Simulation summary

Calculations on HfRu4VN6 (space group No. 156) with r2SCAN meta-GGA yield a N(E) within ~0.4 eV of E_F of 0.476 states/eV per atom.